{"compound": "NaSc2BiO6", "space_group": "R3", "method": "optPBE-vdW", "bulk modulus [GPa]": 115}
{"compound": "cubic ordered HgTe₀.₇₅Se₀.₂₅", "space_group": "#215", "method": "PET-OMat-S (machine-learned potential)", "bulk modulus [GPa]": 35}
{"compound": "tetragonal ordered CdCuAs₀.₇₅P₀.₂₅", "space_group": "#107", "method": "r2SCAN", "bulk modulus [GPa]": 87}
{"compound": "tetragonal TaRh₂Al", "space_group": "#139", "method": "MACE-MPA-0 (machine-learned potential)", "bulk modulus [GPa]": 241}